Within r2SCAN meta-GGA, the point defect Pb_Cr in ordered Na0.5Li0.5CrF4 [Immm] (1 out of 6) is found to have a total spin magnetic moment of the cell of 14 μ_B and a largest single-site spin moment (m_max) of 2.378 μ_B.
A neutral Mg vacancy (site 2 of 3) in wadsleyite (Mg2SiO4) [Imma] (28-atom cell) was studied in DFT (PBE), where its total spin magnetic moment of the cell equals 2 μ_B and its largest single-site spin moment (m_max) equals 0.673 μ_B.
A neutral In vacancy (next to 1 As and 3 P) in In2PAs [R3m] (28-atom cell) was studied in DFT (PBE) (remark: doubtful: the moment doesn't fit the electron count, so bands are partly filled on this k-mesh), where its total spin magnetic moment of the cell equals 1.913 μ_B and its largest single-site spin moment (m_max) equals 0.146 μ_B.
Within DFT (PBEsol), a neutral H vacancy in LiBaH3 [Pm-3m] (40-atom cell) is found to have a total spin magnetic moment of the cell of 1 μ_B and a largest single-site spin moment (m_max) of 0.022 μ_B.
The neutral point defect H_i in α-AlF3 [R-3c] (calculated in a cell of 32 atoms) was studied in DFT (PBEsol), where its total spin magnetic moment of the cell equals 1 μ_B and its largest single-site spin moment (m_max) equals 0.378 μ_B.
Cd substituting for In (next to 1 In and 3 S) in In3GaSe2S2 [P3m1] (1 in 12) was studied in HSE03 (remark: doubtful), where its total spin magnetic moment of the cell equals 0.500 μ_B and its largest single-site spin moment (m_max) equals 0.062 μ_B.
Re substituting for W in WSBr [F-43m] (1 in 8) was studied in DFT (PBE) (remark: doubtful), where its total spin magnetic moment of the cell equals 0.444 μ_B and its largest single-site spin moment (m_max) equals 0.169 μ_B.
The neutral point defect V_Se in BaNiSe2 [R-3m] (calculated in a cell of 32 atoms) was studied in DFT (PBE), where its total spin magnetic moment of the cell equals 4.005 μ_B and its largest single-site spin moment (m_max) equals 1.222 μ_B.
The neutral point defect V_Sb in trirutile MgSb2O6 (calculated in a cell of 36 atoms) was studied in DFT-LDA, where its total spin magnetic moment of the cell equals 4.944 μ_B and its largest single-site spin moment (m_max) equals 0.628 μ_B.
The point defect Si_P (next to 4 Al) in In3Al3P2Sb4 [P3m1] (with 16.7% silicon) was studied in DFT (PBEsol) (remark: doubtful: differences from other cells or methods may come from unequal k-meshes, smearings or other settings), where its total spin magnetic moment of the cell equals 0.015 μ_B and its largest single-site spin moment (m_max) equals 0.002 μ_B.
Within HSEsol, the point defect Ru_Cr (site 2 of 4) in HfTaCr4N6 [P3m1] (with 8.33% ruthenium) (remark: not the ground state) is found to have a total spin magnetic moment of the cell of 26.68 μ_B and a largest single-site spin moment (m_max) of 2.441 μ_B.
The neutral point defect Zn_In in ScZnInO4 [R3m] (calculated in a cell of 28 atoms) was studied in AM05, where its total spin magnetic moment of the cell equals 0.948 μ_B and its largest single-site spin moment (m_max) equals 0.123 μ_B.
The neutral point defect V_As in K4BePAs [R3m] (calculated in a cell of 28 atoms) was studied in DFT (PBE) (remark: doubtful: the moment doesn't fit the electron count, so bands are partly filled on this k-mesh), where its total spin magnetic moment of the cell equals 0.751 μ_B and its largest single-site spin moment (m_max) equals 0.019 μ_B.
The point defect In_Si (site 2 of 2) in ordered Sn0.5GeSi1.5N4 [C2] (1 out of 6) was studied in PBE+D3(BJ), where its total spin magnetic moment of the cell equals 1 μ_B and its largest single-site spin moment (m_max) equals 0.173 μ_B.
Within WC, P substituting for C (site 2 of 6) in TiSiC2 [P3m1] (1 in 18) is found to have a total spin magnetic moment of the cell of 0.998 μ_B and a largest single-site spin moment (m_max) of 0.113 μ_B.
As substituting for S (4-fold site) in a sheet of HfS3 (8.33% As) was studied in HSE06 hybrid DFT (remark: doubtful), where its total spin magnetic moment of the cell equals 0.111 μ_B and its largest single-site spin moment (m_max) equals 0.030 μ_B.